VW (space group Fd-3m), (110) surface plane, film thickness 8.7 Å
functional: r²SCAN
average nearest-neighbor distance: 2.600 Å
film thickness measured between the outermost atomic centers: 6.407 Å
minimum distance between any two atoms: 2.593 Å

ZrNi2Si2 (space group I4/mmm), silver-on-nickel substitution (Ag_Ni), 1-in-10 replacement
functional: MACE-MPA-0 (machine-learned potential)
substitution energy E_sub: 1.91 eV

NaCdPS4 (space group I-4), (100) surface plane, film thickness 12.8 Å
functional: PBEsol
ionization energy: 6.03 eV

BaSrPd2P2 (space group P-3m1)
functional: r²SCAN
formation enthalpy: -1.10 eV atom⁻¹

Hf2Mn3Ge (space group P6_3/mmc), (10-10) surface plane, film thickness 4.3 Å
functional: PBEsol
average DOS within approximately ±0.2 eV of the Fermi level: 1.103 states/eV per atom
spin polarization near the Fermi level: -23.60 %
highest spin moment of any atom: 3.262 μ_B

CuAl2PSe2 (space group F222)
functional: PBEsol
remark: doubtful: it relaxed to a cell whose proportions differ from the given one's by over 8%
bulk modulus B_0: 78 GPa

Cd2ZnS3 (space group Pmn21), neutral S interstitial, 24-atom cell, from the pure elements
functional: optB86b-vdW
remark: doubtful: it includes the strain energy of another functional's geometry
defect formation energy: 1.47 eV

CaMg2Rh (space group Pnma), (010) surface plane, film thickness 7.8 Å
functional: r²SCAN
specific surface energy: 0.87 J/m^2

NiMoF6 (space group R-3)
functional: r2SCAN+rVV10
highest spin moment of any atom: 1.727 μ_B

Pt5SSe8Te (space group P3m1), neutral platinum monovacancy (V_Pt) (site 2 of 5), calculated in a cell of 45 atoms
functional: optB88-vdW
average DOS within approximately ±0.4 eV of the Fermi level: 0.312 states/eV per atom

SrNi2As2O8 (space group R-3), neutral antisite arsenic on the nickel sublattice (As_Ni), calculated in a cell of 52 atoms
functional: r²SCAN
average outward displacement of the defect's nearest neighbors: 0.096 Å
max. displacement of host atoms: 0.169 Å

Ta4Ti3VFe4 (space group P2/m)
functional: PBEsol+SOC
average DOS within approximately ±0.4 eV of the Fermi level: 1.048 states/eV per atom
highest spin moment of any atom: 1.078 μ_B
highest atom-resolved orbital moment m_L in absolute value: 0.044 μ_B

Sr3Mg2 (space group P4/mmm)
functional: PBEsol
bulk modulus B_0: 18 GPa

Hf5Ru4Co (space group P4/mmm), (101) surface, 6.3 Å film
functional: r2SCAN+rVV10
WF: 3.74 eV

CsSnFBr2 (space group P21/m), (010) surface, 8.7 Å film
functional: r2SCAN+D3(BJ)+SOC
remark: doubtful: the cells may differ in a second way, such as a distortion that only some of them made, so their differences needn't come from the stated change
ionization energy: 5.81 eV

Ga2Sn2Bi (space group P4/mbm), (100) surface, 12.8 Å film
functional: r²SCAN
WF: 4.06 eV